* Nb2SeTe3, sheet, +1.6% uniaxial strain along a shortest lattice vector: PET-OMAD-S (machine-learned potential) strain energy per atom 1.605 meV/atom, uniaxial stress (tension positive) 0.760 N/m
* Ta<sub>2</sub>WMo<sub>2</sub> in Fmmm, #69, ε<sub>biax</sub> = -1.5% in the (001) plane: EAM (force field) strain energy per atom 9.913 meV/atom, average in-plane stress (tensile positive) -6.577 GPa
* 3C-aluminum nitride, biaxially strained by +2% in the (111) plane, cell otherwise fixed: DFT-PBEsol strain energy per atom 12.89 meV/atom, average in-plane stress (tensile positive) 9.608 GPa
* Fe<sub>3</sub>CoNi in Fmm2, #42, biaxially strained by -3.6% in the (100) plane, cell otherwise fixed: MEAM (force field) strain energy per atom 40.81 meV/atom, average in-plane stress (tensile positive) -17.25 GPa
* SnSiO4 in P2, +2% biaxial strain in the (001) plane: rigid-ion Morse (force field) strain energy per atom 1.083 meV/atom, average in-plane stress (tensile positive) 0.491 GPa
* Lu<sub>4</sub>AlNbO<sub>10</sub> in Cc, #9, ε<sub>biax</sub> = +1.5% in the (001) plane: MACE-MPA-0 (machine-learned potential) strain energy per atom 3.415 meV/atom, average in-plane stress (tensile positive) 2.467 GPa
* millerite (nickel(II) sulfide), ε<sub>biax</sub> = -1% in the (0001) plane: PET-MAD-S 1.6 (machine-learned potential) strain energy per atom 1.722 meV/atom, average in-plane stress (tensile positive) -2.137 GPa
* Sb<sub>4</sub>Te<sub>3</sub>Se<sub>3</sub> in Cm, #8, ε<sub>biax</sub> = -1.5% in the (001) plane: DFT (LDA) strain energy per atom 2.858 meV/atom, average in-plane stress (tensile positive) -1.059 GPa
* mercury sulfide in P6<sub>3</sub>mc, #186, sheared by +1.12% between the [11-20] and [1-100] axes: DFT-PBEsol strain energy per atom 0.136 meV/atom, shear stress σ<sub>s</sub> 0.157 GPa
* Rb<sub>6</sub>ClBr<sub>5</sub> in C2/m, #12, ε<sub>biax</sub> = +0.5% in the (100) plane: DFT-PBEsol strain energy per atom 0.137 meV/atom, average in-plane stress (tensile positive) 0.173 GPa
* powellite (calcium molybdate), biaxially strained by -1.5% in the (001) plane, cell otherwise fixed: DFT-PBEsol strain energy per atom 3.957 meV/atom, average in-plane stress (tensile positive) -3.488 GPa
* Fe2Co3PtNi2 in Pmmm, -1% biaxial strain in the (001) plane: EAM (force field) strain energy per atom 0.870 meV/atom, average in-plane stress (tensile positive) -1.261 GPa